Ag2CuIn in P4/mmm
functional: DFT (PBE)
D(E) averaged from about 0.2 eV below to about 0.2 eV above EF: 0.287 states/eV per atom
⟨vF⟩: 11.57 10⁵ m/s

In2Ga2PBi3 in Pmm2, using the In2Al2PBi3 cell parameters
functional: PBE+D3(BJ)
D(E) averaged from about 0.2 eV below to about 0.2 eV above EF: 0.088 states/eV per atom

CuNiAuZn in F-43m, using the PdNiAuZn cell parameters
functional: DFT (PBEsol)
D(E) averaged from about 0.2 eV below to about 0.2 eV above EF: 0.469 states/eV per atom
⟨vF⟩: 7.185 10⁵ m/s
maximum site-projected spin moment: 0.000 μB

BiTaTe4 in P2/m
functional: PBE+D3(BJ)
D(E) averaged from about 0.2 eV below to about 0.2 eV above EF: 0.279 states/eV per atom

TiAlO3 in R3c
functional: revPBE
D(E) averaged from about 0.2 eV below to about 0.2 eV above EF: 0.488 states/eV per atom
spin polarization near the Fermi level: 100 %
maximum site-projected spin moment: 0.796 μB

PbRuO3 in Pm-3m
functional: r2SCAN meta-GGA
D(E) averaged from about 0.2 eV below to about 0.2 eV above EF: 0.270 states/eV per atom
spin polarization near the Fermi level: -48.10 %
maximum site-projected spin moment: 1.517 μB

TiPtSi2 in Pmn21, (001)-plane biaxial strain: +3%, cell clamped out of plane
functional: DFT (PBE)
D(E) averaged from about 0.2 eV below to about 0.2 eV above EF: 0.416 states/eV per atom
ΔE vs. the undeformed cell: 26.82 meV per atom
average of the two in-plane principal stresses (tension taken as positive): 8.678 GPa

V2MoReS8, sheet, +3% uniaxial strain in its plane, at right angles to a shortest lattice vector
functional: r2SCAN meta-GGA
D(E) averaged from about 0.2 eV below to about 0.2 eV above EF: 0.326 states/eV per atom